Q: What does r2SCAN+rVV10 give for the (10-1) surface of SbAs3Te6 in P21/m?
A: The surface energy is 0.27 J/m².

Task: estimate the r2SCAN result for AlC2V5 in Immm.
Answer: density 5.55 g/cm³, energy above competing phases 90 meV/atom, cohesive energy 5.71 eV/atom and states at Fermi level 0.47 per eV per atom

Q: What does HSE06 give for BiCu2KS3 in P-1?
A: The calculated band gap is 1.40 eV.

Task: estimate the r2SCAN result for Ge6Mn6Nd in P6/mmm (remark: 4f moments left out; the magnetic order is undecided).
Answer: net magnetic moment 0.00 μB per atom

Q: What does r2SCAN+rVV10 give for SrZnF4 in Cmc21?
A: The net magnetic moment is 0.00 μB per atom.

Task: estimate the r2SCAN result for Nd3Pr2Se6 in C2/m.
Answer: width of the clear window above the lowest plasmon 0.78 eV, width of the hyperbolic range of photon energy 0.00 eV, chroma C* 29, lightness L* 33, redness a* 13 and yellowness b* -26

Task: estimate the r2SCAN, with a whole hole result for Ba2HfO4 in I4/mmm (element: O, hole: whole).
Answer: first inflection of the O K edge with a whole hole 531.5 eV, first peak of the O K edge with a whole hole 532.7 eV, cross-section at the first peak of the O K edge with a whole hole 0.891 Mb and tallest peak of the O K edge with a whole hole 532.7 eV

Task: estimate the an optimally tuned hybrid (PBE-based, with a spin-orbit correction) result for Cu2Se3Ti in C2/m.
Answer: calculated excess of the least direct gap over the band gap, by the optimally tuned hybrid 0.23 eV

Task: estimate the r2SCAN result for HfTi5C4 in Cm.
Answer: volume 12.6 Å³ per atom

Task: estimate the r2SCAN result for Cd2O3Zn in Imm2.
Answer: bulk modulus 119 GPa

Task: estimate the r2SCAN result for the (100) surface of SrAg2SiS4 in I222.
Answer: surface energy 0.36 J/m²

Task: estimate the HSE06 result for NbRuSb half-Heusler.
Answer: calculated least direct gap 2.32 eV, density 9.13 g/cm³ and energy above competing phases -222 meV/atom

Q: What does r2SCAN give for KSbB2O6 in Cc?
A: The calculated least direct gap is 4.09 eV.

Q: What does r2SCAN+rVV10 give for CaAl2P2 in P63/mmc?
A: The bulk modulus is 75 GPa.

Task: estimate the r2SCAN+U result for IKNiO6 in P312.
Answer: share of the heat-carrying phonons' scattering that is by four-phonon collisions at 300 K by the Boltzmann equation in r2SCAN+U 11.0 %

Q: What does r2SCAN give for Cu5P3Sr(010) surface in Cmcm?
A: The surface energy is 0.73 J/m².

Task: estimate the Boltzmann equation in r2SCAN+U result for CsCuO2 in Cmcm.
Answer: share of the lattice thermal conductivity that is tunnelling between modes at 300 K by the Boltzmann equation in r2SCAN+U 5.85 %, ratio of the best direction's lattice thermal conductivity to the worst's at 300 K by the Boltzmann equation in r2SCAN+U 10.78, lattice thermal conductivity in its worst direction at 300 K by the Boltzmann equation in r2SCAN+U 1.08 W/(m K), mean width of the phonons, as a share of their frequency, at 300 K by the Boltzmann equation in r2SCAN+U 4.11 % and mean lattice thermal conductivity at 300 K by the Boltzmann equation in r2SCAN+U 4.62 W/(m K)

Q: What does r2SCAN with the gap of HSE06, with independent particles give for K2O4W in C2/m?
A: The highest principal long-wave refractive index is 1.71 and the energy of the single oscillator that stands for its dispersion is 10.4 eV.

Task: estimate the Meep, on r2SCAN+D4 result for SbTe in P-3m1 (gap: HSE06).
Answer: mask's difference in best focus between two pitches 9.8 nm and contrast of the mask's dense lines 96.0 %

Q: What does r2SCAN give for Ag2MgMnO4 in P2/m?
A: The free path beyond which half of the heat is carried at 300 K by the Boltzmann equation in r2SCAN is 44.1 nm and the share of the heat-carrying phonons' scattering that is by four-phonon collisions at 300 K by the Boltzmann equation in r2SCAN is 18.3 %.

Task: estimate the r2SCAN with the gap of HSE06, with independent particles result for As2Ca2Cd in Cmc21.
Answer: highest principal long-wave refractive index 3.10 and energy of the single oscillator that stands for its dispersion 3.7 eV

Q: What does r2SCAN, with a whole hole give for inverse spinel Al2NiO4 in Imma?
A: The cross-section at the first peak of the O K edge with a whole hole is 0.176 Mb, the first peak of the O K edge with a whole hole is 531.31 eV, the first inflection of the O K edge with a whole hole is 530.9 eV and the tallest peak of the O K edge with a whole hole is 539.0 eV.

Q: What does r2SCAN give for Au3Na2Sn5 in Cmc21?
A: The bulk modulus is 59 GPa.

Task: estimate the r2SCAN result for AgSnTe2 in P4/mmm.
Answer: spin polarisation of the current, negative for the minority spin 0.00 %, lowest plasma frequency of any direction 4.47 eV, highest plasma frequency of any direction 5.65 eV, resistivity times mean free path 15.0 10⁻¹⁶ Ω m², resistivity times mean free path, along the best axis 12.2 10⁻¹⁶ Ω m² and resistivity times mean free path, along the worst axis 17.0 10⁻¹⁶ Ω m²